Copper at the titanium position (CuTi) in B11 TiAu (1 in every 16 substituted) was studied in vdW-DF-C09, where its density of states within about 0.4 eV of the Fermi level equals 0.710 states/eV per atom.

Hf3Co in Cmcm was studied in DFT-HSE06, where its density of states within about 0.4 eV of the Fermi level equals 0.873 states/eV per atom.

A neutral magnesium-site vacancy (VMg) (next to 10 Mg, 1 Si and 1 Zn) in magnesium zinc silicide (Mg14ZnSi) in P-6m2 (32-atom simulation cell) was studied in vdW-DF2, where its density of states within about 0.4 eV of the Fermi level equals 0.406 states/eV per atom.

Ruthenium at the cobalt position (RuCo) (next to 8 Si) in molybdenum cobalt silicide (MoCo3Si5) in I-4m2 (1 in every 12 substituted) was studied in N12, where its density of states within about 0.4 eV of the Fermi level equals 0.339 states/eV per atom.

Within WC, copper at the silver position (CuAg) (4-fold site) in calcium silver fluoride (CaAg5F8) in I-4 (1 in every 10 substituted) is found to have a density of states within about 0.4 eV of the Fermi level of 0.294 states/eV per atom.

FeIr6Ga5 in C2/m was studied in r2SCAN+rVV10, where its density of states within about 0.4 eV of the Fermi level equals 0.468 states/eV per atom, its spin polarisation near the Fermi level equals -19.25 % and its largest spin moment on one atom equals 3.398 μB.

Within AM05, cesium at the potassium position (CsK) in potassium hafnium tantalum oxide (K2HfTaO6) in Fm-3m (1 in every 8 substituted) is found to have a density of states within about 0.4 eV of the Fermi level of 0.524 states/eV per atom.

Within DFT (LDA), HfZr2Se3TeS2 in Cm is found to have a density of states within about 0.4 eV of the Fermi level of 0.202 states/eV per atom.

Arsenic at the tin position (AsSn) in Mn-Sn compound Mn3Sn in P63/mmc (1 in every 6 substituted) was studied in DFT (LDA), where its density of states within about 0.4 eV of the Fermi level equals 1.181 states/eV per atom, its spin polarisation near the Fermi level equals 19.91 %, its net spin moment of the cell equals 31.3 μB and its largest spin moment on one atom equals 1.919 μB.

Within DFT (LDA), plutonium bismuth antimonide (Pu4Bi3Sb) in Pm-3m is found to have a density of states within about 0.4 eV of the Fermi level of 3.858 states/eV per atom, a spin polarisation near the Fermi level of 93.54 %, a largest spin moment on one atom of 4.860 μB and an energy of mixing from PuBi and PuSb in the Fm-3m structure of 4.902 meV/atom.

Within TM, Au substituting for Rh (site 1 of 3) in Zr3MoRh2 in P-3m1 (1 in 12) is found to have a density of states within about 0.4 eV of the Fermi level of 0.605 states/eV per atom.

A neutral Co-on-Ir antisite (next to 8 Ir and 5 Si) in Ir3CoSi2 in Pmc21 (24-atom cell) was studied in r2SCAN+rVV10, where its density of states within about 0.4 eV of the Fermi level equals 0.504 states/eV per atom, its spin polarisation near the Fermi level equals -11.90 %, its net spin moment of the cell equals 7.777 μB and its largest spin moment on one atom equals 1.641 μB.